Calculated properties

compound  system  functional  remark  ⁷¹Ga NMR quadrupolar coupling parameter C_Q [MHz]
amorphous In-Ga-Zn oxide (In:Ga:Zn = 1:3:2)  Ga atom (bonded to 4 O; 3.42 Å from the defect) at interstitial H (charge -1; as a hydroxyl; nearest metals Ga at 2.4 Å, Ga at 2.7 Å, Ga at 2.7 Å, Zn at 2.7 Å and Zn at 2.7 Å)  HSE06 on r2SCAN geometries  such values missed their lab check; a learned potential made the glass; metals trap two of the electrons, and in HSE06 such forms are almost never as stable as charge +1; includes a lasting rearrangement of the glass; the sign means little, as η is near 1  -9.2